Compound & Space group & Theory & E$_{surf}$ [J/m2] \\
\hline
(22-1)-oriented Be$_{2}$Te$_{3}$Zn surface & Cc, #9 & r²SCAN & 0.5 \\